DFT results

| formula | space group | system | theory | remark | N_p↑ − N_p↓ in the atom's PAW sphere [electrons] |
|---|---|---|---|---|---|
| alpha-quartz SiO2 | P3221 | Zr on Si's site next to a vacancy of O, charge +1, spin 1/2, about C1 symmetry, nucleus: O with 2 Si at 1.58 to 1.64 Å, 1.58 Å from the atom with the most spin | HSE06 | this charge is never the stable one | 0.054 |